crystal, symmetry, theory, result
KTlAgCl4, Cmcm, r2SCAN+rVV10, avg. Bader vol. (K) 22.3 Å3; avg. Bader vol. (Tl) 31.7 Å3; avg. Bader vol. (Ag) 15.2 Å3; avg. Bader vol. (Cl) 30.5 Å3
Ge1 Ti2, "P4/nmm, #129", r2SCAN meta-GGA, avg. Bader vol. (Ti) 12.3 Å3; avg. Bader vol. (Ge) 24.5 Å3
Rb2CdSiTe4, I-42m, r2SCAN+rVV10, avg. Bader vol. (Rb) 27.2 Å3; avg. Bader vol. (Cd) 23.6 Å3; avg. Bader vol. (Si) 16.4 Å3; avg. Bader vol. (Te) 45.5 Å3
Co4 Ga11 Mg1, "P2/m, #10", r2SCAN meta-GGA, avg. Bader vol. (Mg) 6.0 Å3; avg. Bader vol. (Co) 13.8 Å3; avg. Bader vol. (Ga) 16.8 Å3
Pd2 Te6 Ti1, "C2/m, #12", r2SCAN+rVV10, avg. Bader vol. (Pd) 17.6 Å3; avg. Bader vol. (Ti) 11.0 Å3; avg. Bader vol. (Te) 33.1 Å3
In1 Pd6 Ta1, "P4/mmm, #123", r2SCAN meta-GGA, avg. Bader vol. (Ta) 12.8 Å3; avg. Bader vol. (Pd) 16.1 Å3; avg. Bader vol. (In) 15.0 Å3
Br2 Ir1 Th2, "R-3m, #166", r2SCAN+rVV10, avg. Bader vol. (Th) 23.1 Å3; avg. Bader vol. (Ir) 30.4 Å3; avg. Bader vol. (Br) 37.4 Å3
Co2B, Pnma, r2SCAN meta-GGA, avg. Bader vol. (Co) 9.3 Å3; avg. Bader vol. (B) 7.4 Å3
C16H15N3O2, Cc, r2SCAN+rVV10, avg. Bader vol. (C) 9.8 Å3; avg. Bader vol. (H) 5.8 Å3; avg. Bader vol. (O) 13.7 Å3; avg. Bader vol. (N) 12.8 Å3
Cu1 Ga3 Gd1, "I4mm, #107", r2SCAN meta-GGA, avg. Bader vol. (Gd) 18.4 Å3; avg. Bader vol. (Cu) 16.3 Å3; avg. Bader vol. (Ga) 18.1 Å3
ungemachite (K3Na8Fe(NO3)2(SO4)6·6H2O), -, r2SCAN+U+rVV10, avg. Bader vol. (K) 19.2 Å3; avg. Bader vol. (Na) 8.4 Å3; avg. Bader vol. (Fe) 7.5 Å3; avg. Bader vol. (N) 6.1 Å3; avg. Bader vol. (H) 1.9 Å3; avg. Bader vol. (S) 3.5 Å3
TaB2, I41/amd, r2SCAN meta-GGA, avg. Bader vol. (Ta) 11.1 Å3; avg. Bader vol. (B) 8.1 Å3
Ba1 Rb2 S4 Zn2, "C2/m, #12", r2SCAN+rVV10, avg. Bader vol. (Rb) 28.5 Å3; avg. Bader vol. (Ba) 26.3 Å3; avg. Bader vol. (Zn) 13.6 Å3; avg. Bader vol. (S) 33.7 Å3
MgAuZn, P-62m, r2SCAN meta-GGA, avg. Bader vol. (Mg) 6.5 Å3; avg. Bader vol. (Au) 31.1 Å3; avg. Bader vol. (Zn) 15.7 Å3
La2Ru2In3, P-1, r2SCAN meta-GGA, avg. Bader vol. (La) 23.2 Å3; avg. Bader vol. (Ru) 23.6 Å3; avg. Bader vol. (In) 23.5 Å3
Ga12 La2 Ru1, "P4/nbm, #125", r2SCAN meta-GGA, avg. Bader vol. (La) 22.9 Å3; avg. Bader vol. (Ru) 20.1 Å3; avg. Bader vol. (Ga) 19.0 Å3